[HISS] MgZrIrCo in #216: lowest zone-centre optic mode frequency (negative when imaginary) = 197.7 1/cm
[DFT-HSE06] SnGe5N8 in #6: volume per atom = 13 A^3/atom
[r2SCAN+D4] ZnSiN2 in #160: reciprocal of the direction-averaged inverse hole effective mass = 0.689 m_0
[DFT-PBEsol] Al2B3N5 in #119, biaxially strained by +2% in the (100) plane: lowest zone-centre optic mode frequency (negative when imaginary) = 206.7 1/cm